Computed values

With r2SCAN+rVV10 with HSE06 band edges, we obtain for a titanium substitutional on germanium in α-GeTe an E(2+/+) - E_VBM of 0.06 eV, an E_CBM - E(2+/+) of 0.66 eV, an E(+/0) - E_VBM of 0.31 eV and an E_CBM - E(+/0) of 0.41 eV.